O replacing N in the TiN(001) / a-HfO2 / TiN(001) stack, in the interfacial atomic layer of the electrode at interface 1, 5 Ti nearest neighbours, areal density 8.6×10¹³ cm⁻² by LAK (remark: one site in one model) → net Bader charge of the O atom -1.42 e